DFT results

Task: estimate the vdW-DF3-opt1 result for Al2NP (P3m1).
Answer: energy of formation -0.80 eV per atom

Task: estimate the PET-OMAD-S (machine-learned potential) result for CuIrPdTi (F4̄3m).
Answer: energy of formation -0.48 eV per atom

Task: estimate the PET-OMat-S (machine-learned potential) result for C₅Nb₂Ta₂W (P3m1).
Answer: energy of formation -0.20 eV per atom

Task: estimate the SevenNet-0 (machine-learned potential) result for Mo₃Nb₂Ta (P2/m).
Answer: energy of formation -0.17 eV per atom

Q: What does DFT (PBEsol) give for Cu₂NbO₆Ta (C2/m)?
A: The energy of formation is -2.04 eV per atom.

Task: estimate the DFT (PBEsol) result for AsCu₃KPRb₂ (R3m).
Answer: energy of formation -0.25 eV per atom

Q: What does SCAN+rVV10 give for IrLaP₂Ru (I4̄m2)?
A: The energy of formation is -1.12 eV per atom.

Task: estimate the hybrid DFT (HSE06) result for KRbSeTe (P3m1).
Answer: energy of formation -0.97 eV per atom

Q: What does DFT (r2SCAN) give for InSe₂Y (R3m)?
A: The energy of formation is -1.50 eV per atom.

Task: estimate the PET-OMAD-S (machine-learned potential) result for chalcopyrite Sb₂SiZn.
Answer: energy of formation 0.05 eV per atom

Task: estimate the DFT (PBEsol) result for molybdenum phosphide (P6̄m2).
Answer: energy of formation -0.76 eV per atom

Task: estimate the MS2 result for AlB2-type yttrium diboride (remark: doubtful: it includes the strain energy of another functional's geometry).
Answer: energy of formation -0.60 eV per atom

Q: What does OFR2 give for AlMgY (P6₃/mmc)?
A: The energy of formation is -0.32 eV per atom.

Task: estimate the DFT (PBEsol) result for MgCdRh2N2 (P4/mmm).
Answer: energy of formation 0.05 eV per atom

Q: What does DFT (PBEsol) give for Al₂AsGaP₂ (I4̄m2)?
A: The energy of formation is -0.46 eV per atom.

Task: estimate the r²SCAN+D3(BJ)-ATM result for Sr2CuInO3S (P4/nmm).
Answer: energy of formation -2.10 eV per atom